According to MS-PBEl, SrMg2Cu2 [I4/mmm] has a volume of 22.5 Å³/atom.
According to r²SCAN, the sodium telluride NaTe3 [C2/m] (remark: doubtful: it includes the strain energy of another functional's geometry) has a formation energy of -0.38 eV/atom. In the lab, NaTe3 (P-3c1) shows a formation enthalpy of -210.6 kJ/mol.
According to GGA-PBEsol, ZrCo3Al2 [P4/mmm] has a density of states within about 0.2 eV of the Fermi level of 0.612 states/eV per atom, a shear modulus (Hill average) of 83.33 GPa, a Young's modulus (Hill average) of 216.4 GPa, an elastic constant C11 of 297.4 GPa, an elastic constant C12 of 93.39 GPa and an elastic constant C13 of 136.9 GPa.
At the GGA-PBEsol level, La2Au6Al intermetallic [P-3m1] (remark: without LO-TO splitting) shows a highest zone-center phonon frequency of 285 cm-1.
According to GGA-PBEsol, the sodium silver thallium fluoride Na2AgTlF6 [R3] (under biaxial strain of -3% in the (11-20) plane) has an energy relative to the unstrained cell of 4.707 meV/atom and a mean in-plane stress, positive in tension of -1.512 GPa.
According to HSE06, Pb5MgSe3Te3 [P3m1] (-3% biaxial strain in the (11-20) plane) has a volume of 29.3 Å³/atom.
According to PET-OMat-S+D3(BJ) (machine-learned potential), ordered In0.375Ga0.625Se0.625S0.375 [P3m1] (+1.5% biaxial (0001) strain at constant perpendicular cell length) has an energy relative to the unstrained cell of 3.752 meV/atom and a mean in-plane stress, positive in tension of 1.548 GPa.
At the r²SCAN level, Ba2NiO4 [Fd-3m] shows a volume of 17.5 Å³/atom.
According to GGA-PBEsol, TiCu2Zn intermetallic [P4/mmm] has a density of states within about 0.4 eV of the Fermi level of 0.754 states/eV per atom.
At the mBEEF level, MgLa2 intermetallic [I4/mmm] shows a density of states within about 0.2 eV of the Fermi level of 1.092 states/eV per atom and a mean Fermi velocity of 3.501 10⁵ m/s.
According to r²SCAN, Sc4PdAg3 [P4/mmm] has a density of states within about 0.2 eV of the Fermi level of 0.724 states/eV per atom, a shear modulus (Hill average) of 32.74 GPa, a Young's modulus (Hill average) of 88.17 GPa, an elastic constant C11 of 130.0 GPa, an elastic constant C12 of 78.33 GPa and an elastic constant C13 of 81.54 GPa.
At the GGA-PBEsol level, the sodium cadmium fluoride NaCdF3 [Pm-3m] shows a formation energy of -2.23 eV/atom.
At the r²SCAN level, the barium iron platinum phosphide BaFePtP2 [F222] shows a volume of 20.2 Å³/atom.
According to TPSS, MoIr intermetallic [Pm-3m] (remark: doubtful: it includes the strain energy of another functional's geometry) has an energy relative to the Pmma structure of 673.5 meV/atom.
At the GGA-PBEsol level, the tungsten iron boride WFeB2 [Pnma] (-1% strain applied along the [001] axis) shows a density of states within about 0.4 eV of the Fermi level of 0.453 states/eV per atom, an energy relative to the unstrained cell of 0.953 meV/atom and a uniaxial stress, positive in tension of -3.529 GPa.
At the r2SCAN+D3(BJ) level, C10H6N2O2 [P-1] shows a shear modulus (Hill average) of 5.48 GPa, a Young's modulus (Hill average) of 14.33 GPa and a Poisson's ratio (Hill average) of 0.307.